Computed values

formula & symmetry & case & method & remark & result \\
\hline
YTh3 & Pm-3m & - & r2SCAN+rVV10 & - & shear modulus 35 GPa; Young's modulus 85 GPa \\
Ru7Ge & Cmmm & - & r2SCAN & - & bulk modulus 289 GPa \\
CaBe2P2 & P-3m1 & - & r2SCAN+rVV10 & - & volume 15.9 Å³ per atom \\
CaFeTeO6 & C2 & - & HSE06 & - & computed least direct gap 2.20 eV \\
Li2CdI4 & Pnma & - & r2SCAN+rVV10 & - & density 4.60 g/cm³; energy above competing phases 18 meV/atom; cohesive energy 2.55 eV/atom \\
In2ZrSe3 & P2_1/m & - & HSE06 & - & computed least direct gap 0.49 eV \\
HgGa2Se3 & P21/m & (201) surface & r2SCAN & - & surface energy 0.13 J/m² \\
MgCN2 (magnesium cyanamide) & R-3m & - & r2SCAN+rVV10 & - & shear modulus 27 GPa; Young's modulus 76 GPa \\
Li2NiMn3O8 & R-3m & - & Boltzmann equation in r2SCAN+U & without scattering by spins & ratio of the best direction's lattice thermal conductivity to the worst's at 300 K by the Boltzmann equation in r2SCAN+U 1.41; lattice thermal conductivity in its worst direction at 300 K by the Boltzmann equation in r2SCAN+U 22.54 W/(m K); mean lattice thermal conductivity at 300 K by the Boltzmann equation in r2SCAN+U 28.65 W/(m K); mean lattice thermal conductivity in r2SCAN+U at 300 K in grains of 50 nm 10.2 W/(m K) \\
CuCdGaS3 & Cm & - & HSE06 & - & electronic permittivity 5.98; lowest optical vibration at Γ 60 cm⁻¹; highest vibration at Γ, with the longitudinal shift 399 cm⁻¹ \\
Sr4Al6O13 & I-43m & - & r2SCAN+rVV10 & - & formation energy -3.29 eV per atom \\
hexagonal Ni3Sn & - & element: Sn & r2SCAN, calibrated & - & isomer shift of ¹¹⁹Sn 1.30 mm/s \\
MnCu3 & Pm-3m & - & r2SCAN & - & shear modulus 53 GPa; Young's modulus 142 GPa \\
V5Ge & P4_2/mmc & - & r2SCAN & - & bulk modulus 192 GPa \\
HfNbAs & Pnma & (112) surface & r2SCAN & - & work function 3.89 eV \\
Bi10Te3 & R-3m & - & HSE06 & - & computed band gap 0.00 eV \\